Simulation summary

Formula	Space group	Method	Remark	net magnetization [μ_B/atom]
ZnHf₆N₃	P2₁/m	r²SCAN	-	0.00
SbS	P2₁/c	r2SCAN+rVV10	-	0.00
Ni₂Pd₆Au₃ZnAl₆	Cm	r²SCAN	-	0.00
Fe₇AlB₆	Pmma	r²SCAN	-	1.01
ScIrMo2O8	C2/m	r2SCAN+U	-	0.00
NdCu4P2	Pnnm	DFT-LDA	4f moments left out	0.00
Li₂InAlTeSe₃	Pc	r2SCAN+rVV10	-	0.00
KLaO	P4/nmm	r²SCAN	-	0.17
Zn₁₈GaZr₂₀N₄₀	P1	r²SCAN	-	0.00
Pt4Ag3Au5	P-62m	r²SCAN	-	0.00
CsBi₆Hf₁₅N₁₂	P3̄1m	GGA-PBEsol	-	0.00
K₂Zr₆O₆N₃	P3̄1m	r²SCAN	-	0.00
InAlN₂	P3m1	r2SCAN+rVV10	-	0.00
YHf₅Zr₁₀O₂₉Cl	P1	SCAN	-	0.00
SnGe₆Si	I4̄2m	HSE	-	0.00
Cs₂HgSiTe₄	C2	r2SCAN+rVV10	-	0.00